DFT results

At the HSE06 on r²SCAN geometries level, an In atom (bonded to 5 O at 2.08 to 2.20 Å) in low-density amorphous InGaZnO<sub>4</sub> (4.75 g/cm³) (defect-free quenched configuration #8) (remark: such values missed their lab check, which had only other elements; a learned potential made the glass; the sign means little, as η is near 1) shows a quadrupole coupling constant C_Q of ¹¹⁵In of -134 MHz.
At the HSE06 on r²SCAN geometries level, an In atom (bonded to 5 O; 3.15 Å from the defect) at an O vacancy holding one H (charge -1; as H on metal; the missing O was bonded to 3 In; nearest metals In at 1.9 Å, In at 2.0 Å, In at 2.4 Å, In at 2.7 Å and Zn at 4.0 Å) in amorphous ternary oxide containing indium and zinc in a mole ratio of 5 to 1 (remark: such values missed their lab check, which had only other elements; a learned potential made the glass; the structure isn't a minimum in HSE06; it may ionize in a larger cell; metals trap two of the electrons, and in HSE06 such forms are almost never as stable as charge +1) shows a quadrupole coupling constant C_Q of ¹¹⁵In of 334 MHz.
According to HSE06 on r²SCAN geometries, an In atom (bonded to 6 O; 3.88 Å from the defect) at an O vacancy holding two H (charge +2; as one H on metal and a hydroxyl; the missing O was bonded to 1 In and 3 Zn; nearest metals Zn at 1.7 Å, Zn at 2.2 Å, Zn at 2.2 Å, In at 2.5 Å and Zn at 3.0 Å) in amorphous In-Ga-Zn oxide (In:Ga:Zn = 2:1:3) (remark: such values missed their lab check, which had only other elements; a learned potential made the glass) has a quadrupole coupling constant C_Q of ¹¹⁵In of 310 MHz.
According to HSE06 on r²SCAN geometries, an In atom (with a share of the trapped electrons; neighbours O at 2.10, 2.13, 2.21 and 2.21 Å; nearest metal In at 3.11 Å; 4.67 Å from the defect) at interstitial H (charge -1; as a hydroxyl; nearest metals In at 2.5 Å, In at 2.5 Å, In at 2.8 Å, In at 3.0 Å and In at 3.1 Å) in amorphous ternary oxide containing indium and gallium in a mole ratio of 3 to 1 (remark: such values missed their lab check, which had only other elements; a learned potential made the glass; it may ionize in a larger cell; metals trap two of the electrons, and in HSE06 such forms are almost never as stable as charge +1; includes a lasting rearrangement of the glass) has a quadrupole coupling constant C_Q of ¹¹⁵In of 201 MHz and an EFG asymmetry parameter η of 0.54.